Task: estimate the HSE result for a missing Be atom (VBe) in orthorhombic Be$_{2}$CdSe$_{3}$ (space group Fdd2, no. 43) (position 8a, x/a = 0, y/b = 0, z/c = 0.5) (remark: further charges may be stable).
Answer: transition level ε(-/2-) measured from the VBM 0.83 eV and transition level ε(-/2-) measured down from the CBM 2.52 eV

Task: estimate the CCSD(T) embedded in RPA+ result for interstitial Cl diffusion in zinc-blende boron nitride (charge state +1) (remark: this method missed its lab check).
Answer: E$_{mig}$ for diffusion in three dimensions 2.74 eV

Task: estimate the HSE result for the Sn-Sr pair (SnHf–SrHf) in monoclinic hafnium dioxide (space group P2$_{1}$/c, no. 14) (remark: some electrons of Sn_Hf–Sr_Hf(-4) may be the host's own).
Answer: complex binding energy for Sn$_{Hf}^{2-}$ + Sr$_{Hf}^{2-}$ -> (Sn$_{Hf}$-Sr$_{Hf}$)$^{4-}$ (positive if bound) -0.61 eV

Task: estimate the r²SCAN result for the (11-20) surface plane of rhombohedral gadolinium aluminate (space group R-3c, no. 167) (top layer 2 O, then O).
Answer: specific surface energy 1.57 J/m²

Task: estimate the DD-RSH-CAM result for interstitial Zn in alpha-quartz SiO2 (space group P3221) (remark: further charges may be stable).
Answer: transition level ε(2+/+) measured from the VBM 6.81 eV, transition level ε(2+/+) measured down from the CBM 4.14 eV, transition level ε(+/0) measured from the VBM 7.18 eV and transition level ε(+/0) measured down from the CBM 3.76 eV

Task: estimate the r2SCAN+rVV10 result for the (100) surface plane of monoclinic AlCs$_{3}$P$_{2}$ (space group P2$_{1}$/c, no. 14) (top layer Cs, then Cs) (remark: The ionisation energy lies outside the usual range, so it may be wrong).
Answer: mean E$_{surf}$ 0.33 J/m², energy of the lowest unoccupied surface state below the CBM 0.37 eV and isotropic part of the mean tensile surface stress 0.3 N/m

Q: What does HSE give for a random substitutional alloy of Ni$_{x}$Co$_{1-x}$TiO$_{3}$ (x = 0.5) (space group R-3, no. 148)?
A: The calculated energy gap is 3.68 eV.

Task: estimate the r2SCAN+rVV10 with HSE06 band edges result for the S self-interstitial (S$_{i}$) in monoclinic ordered SrSe$_{0.25}$S$_{0.75}$ (space group C2/m, no. 12).
Answer: photoluminescence linewidth at 300 K for recombination of a valence-band hole with the defect in charge state -2 0.56 eV

Q: What does r2SCAN+rVV10 with HSE06 band edges give for a vanadium atom occupying a Ga lattice site in tetragonal AlGaBaTe$_{4}$ (space group P4/nbm, no. 125) (defect formation energy minimized over growth conditions)?
A: The charge-state +2 formation energy (E$_{F}$ at the VB maximum) is 0.72 eV, the charge-state +1 formation energy (E$_{F}$ at the VB maximum) is 0.38 eV, the charge-state 0 formation energy (E$_{F}$ at the VB maximum) is 0.74 eV and the charge-state -1 formation energy (E$_{F}$ at the VB maximum) is 2.46 eV.

Q: What does DD-RSH-CAM give for Li at an interstitial site (Li$_{i}$) in orthorhombic Au$_{2}$Se$_{3}$O$_{10}$ (space group Cmc2$_{1}$, no. 36) (remark: further charges may be stable)?
A: The transition level ε(+/0) measured from the VBM is 3.01 eV and the transition level ε(+/0) measured down from the CBM is 0.97 eV.

Q: What does r2SCAN with HSE06 band edges give for a Zn-on-Al antisite (ZnAl) in tetragonal AlZn$_{2}$CuSe$_{4}$ (space group I-42m, no. 121) (defect formation energy minimized over growth conditions)?
A: The energy of defect formation with the Fermi level at the gap centre is -0.01 eV.

Task: estimate the r²SCAN result for the (10-11) surface plane of CaCu5-type Co$_{5}$La (top layer Co, then Co and LaCo$_{2}$ and, on the other side, top layer Co, then LaCo$_{2}$).
Answer: mean E$_{surf}$ 1.76 J/m² and isotropic part of the mean tensile surface stress 1.7 N/m

Task: estimate the r²SCAN result for the (103) surface plane of tetragonal Ru$_{2}$NdP$_{2}$ (space group I4/mmm, no. 139) (top layer Ru, then P).
Answer: work function φ 4.07 eV

Task: estimate the r²SCAN result for a neutral missing Ga atom (VGa) in hexagonal Ga$_{2}$Mo$_{2}$C (space group P6$_{3}$/mmc, no. 194) (at the Ga-rich extreme).
Answer: defect formation enthalpy ΔH$_{f}$ 2.33 eV

Task: estimate the r²SCAN result for interstitial C diffusion in wurtzite zinc(II) oxide (charge state +4).
Answer: (0 0 1) in-plane migration barrier 1.48 eV and activation barrier for 3D migration (upper bound) 1.62 eV

Q: What does r2SCAN+rVV10 with HSE06 band edges give for a N atom occupying a S lattice site (NS) in hexagonal molybdenum(IV) sulfide (space group P6$_{3}$/mmc, no. 194) (defect formation energy minimized over growth conditions) (remark: The perfect crystal gains by a distortion that a defect or a carrier set off in another calculation, so it is probably unstable at 0 K, and these numbers are for the undistorted form)?
A: The energy of defect formation with the Fermi level at the gap centre is 1.36 eV.

Q: What does r2SCAN+rVV10 give for a random substitutional alloy of Sn$_{x}$Pt$_{1-x}$Se$_{2}$ (x = 0.952) (space group P-3m1, no. 164)?
A: The ΔE$_{mix}$ is -4.1 meV atom⁻¹, the Ω (regular solution model) is -0.274 eV per shared site, the net spin magnetization is 0.00 μB/atom, the D$_{calc}$ is 5.94 g/cm3 and the relative volume deviation from Vegard's law is 0.3 %.

Q: What does r²SCAN give for the Ca-vacancy pair (CaGa–VGa) in β-gallia (remark: Ca_Ga–v_Ga(-3) may not be converged; Ca_Ga–v_Ga can rearrange into a lower defect)?
A: The transition level ε(-/3-) measured from the VBM is 1.53 eV.

Task: estimate the HSE result for the Ca-vacancy pair (CaAl–VAl) in wurtzite aluminum nitride (space group P6$_{3}$mc, no. 186) (remark: Ca_Al–v_Al(-4) may not be converged; Ca_Al–v_Al can rearrange into a lower defect; v_Al can rearrange into a lower defect).
Answer: complex binding energy for n-type limit, E$_{F}$ = E$_{c}$ (positive if bound) -0.68 eV

Task: estimate the r²SCAN result for the (010) surface of Mn2Al9 (space group P21/c) (ending in half a plane of Al over Al, MnAl, Al, Al, Al, MnAl, Al, 2 Al and Al).
Answer: specific surface energy 1.35 J/m²

Q: What does r2SCAN+rVV10 give for monoclinic ordered SrTe$_{0.75}$S$_{0.25}$ (space group P2/c, no. 13)?
A: The hull distance is 38 meV atom⁻¹, the cohesive energy is 4.41 eV atom⁻¹, the D$_{calc}$ is 4.60 g/cm3 and the ΔH$_{f}$ (incl. SOC) is -2.108 eV atom⁻¹.

Q: What does r²SCAN give for the (001) surface plane of tetragonal Fe$_{5}$SiB$_{2}$ (space group I4/mcm, no. 140) (top layer a half layer of Si, then 2 Fe)?
A: The tensile surface stress τ averaged over in-plane directions is 2.1 N/m.

Q: What does r²SCAN give for the (111) surface of Ti3ZnC (space group Pm-3m) (ending in Ti3Zn over C)?
A: The work function φ is 4.29 eV.

Q: What does r²SCAN give for the (011) surface plane of orthorhombic Sc$_{5}$As$_{4}$Se (space group Immm, no. 71) (top layer a half layer of Se, then Sc)?
A: The work function φ is 3.80 eV.

Q: What does r2SCAN+rVV10 with HSE06 band edges give for a N atom occupying an O lattice site (NO) in monoclinic C$_{10}$H$_{8}$Cl$_{4}$O$_{6}$Pb (space group C2/c, no. 15) (Wyckoff site 8f, x = 0.12, y = 0.09, z = 0.71)?
A: The E$_{ZPL}$ (electron capture, initial charge 0) is 2.75 eV, the reorganisation energy λ for electron capture by a centre of charge 0 is 1.35 eV, the average phonon energy ⟨ħω⟩ for electron trapping at a defect of charge 0 is 79 meV, the classical NMP barrier (e⁻ capture, initial charge state 0) is 0.37 eV, the PL band maximum ħω_max for radiative capture of a CBM electron in charge state 0 is 1.40 eV and the emission linewidth at 300 K for electron capture by the 0 charge state is 0.81 eV.

Task: estimate the r²SCAN result for monoclinic RuAlO$_{4}$ (space group P2$_{1}$/c, no. 14).
Answer: ΔE$_{f}$ -1.98 eV atom⁻¹

Task: estimate the r2SCAN with HSE06 band edges result for a Mg atom occupying a Cu lattice site (MgCu) in 3R β-copper thiocyanate (space group R3m, no. 160) (in equilibrium with the competing phases the host would decompose into) (remark: further charges may be stable).
Answer: charge-state +1 formation energy (E$_{F}$ at the VB maximum) 0.43 eV and charge-state -1 formation energy (E$_{F}$ at the VB maximum) 3.08 eV

Q: What does r²SCAN give for the (11-20) surface plane of hexagonal IrSc$_{6}$Te$_{2}$ (space group P-62m, no. 189) (top layer Sc, then 2 Sc)?
A: The work function φ is 2.97 eV.

Task: estimate the r2SCAN with HSE06 band edges result for La on Ba's site in Ba3V2O8 (space group R-3m) (site 6c at 0 0 0.21) (remark: further charges may be stable).
Answer: zero-phonon line (ZPL) for hole capture at q = 0 4.20 eV, Franck–Condon shift for hole capture at charge 0 1.25 eV, average phonon energy ⟨ħω⟩ for hole trapping at a defect of charge 0 68 meV, lower limit of the Huang-Rhys parameter for hole capture at q = 0 18.3, classical nonradiative hole-trapping barrier (defect charge 0 before capture) 1.75 eV and emission peak energy for radiative hole capture in charge state 0 2.95 eV

Q: What does r²SCAN give for the (010) surface plane of monoclinic TaLi$_{5}$O$_{5}$ (space group C2/m, no. 12) (top layer TaLi5O5, then TaLi5O5)?
A: The E$_{SS}$ − E$_{V}$ (filled surface states) is 0.15 eV and the tensile surface stress τ averaged over in-plane directions is 1.8 N/m.

Task: estimate the r2SCAN+U result for the (0001) surface plane of trigonal MnSr$_{3}$Si$_{2}$O$_{8}$ (space group P-3m1, no. 164) (top layer O, then a half layer of Sr and Si, from the bulk band edges).
Answer: electron affinity 1.16 eV

Task: estimate the r2SCAN+rVV10 result for the (10-1) surface of Sc6Bi5Te (space group C2/m) (ending in Sc6Bi5Te over Sc6Bi5Te).
Answer: work function φ 3.91 eV